First-principles data

## zinc rhenium fluoride ZnReF$_{6}$ (P4/m, tetragonal)
r²SCAN results
calculated least direct gap: 2.25 eV

## barium manganese oxide Ba$_{8}$Mn$_{2}$O$_{9}$ (P$\bar{3}$m1, trigonal)
r²SCAN results
calculated least direct gap: 1.16 eV

## sodium ytterbium lutetium fluoride NaYbLuF$_{6}$ (P3, trigonal)
HSE results
calculated least direct gap: 2.71 eV

## PbFCl-type CaHBr
HSE results
calculated least direct gap: 5.20 eV

## Fe2SnS4 (I4)
HSE results
calculated least direct gap: 2.18 eV

## Ba(OH)$_{2}$·H$_{2}$O (Imm2, orthorhombic)
r2SCAN+rVV10 results
calculated least direct gap: 4.66 eV

## Na2NiAs2 (Cmcm)
HSE results
calculated least direct gap: 1.75 eV

## lithium copper oxide LiCuO (I4/mmm, tetragonal)
HSE results
calculated least direct gap: 2.99 eV

## TlNO2 (Amm2)
HSE06+D3 results
calculated least direct gap: 3.58 eV
density: 5.60 g/cm³
energy above competing phases: 115 meV/atom
observed: TlNO2 (CsCl type, Pm-3m): density = 5.7 g/cm³ (single crystal, displacement in xylene)

## barium palladium hydride Ba$_{2}$PdH$_{4}$ (P3m1, trigonal)
r2SCANh results
calculated least direct gap: 1.12 eV
density: 5.26 g/cm³
energy above competing phases: 179 meV/atom

## RhO(OH) (Pmn2$_{1}$, orthorhombic)
HSE results
calculated least direct gap: 3.22 eV

## lithium tungsten oxide Li$_{2}$WO$_{4}$ (Fd$\bar{3}$m, cubic)
HSE results
calculated least direct gap: 6.39 eV

## barium manganese phosphide BaMn$_{2}$P$_{2}$ (I4/mmm, tetragonal)
HSE results
calculated least direct gap: 1.19 eV

## cubic SrF$_{2}$
HSE results
calculated least direct gap: 9.06 eV
density: 4.25 g/cm³
energy above competing phases: -933 meV/atom
observed: density = 4.24 g/cm³ (theoretical full density)

## S$_{5}$O$_{4}$ (I$\bar{4}$, tetragonal)
HSE results
calculated least direct gap: 1.92 eV

## Li2HgSc2Te5 (P3m1)
HSE results
calculated least direct gap: 1.68 eV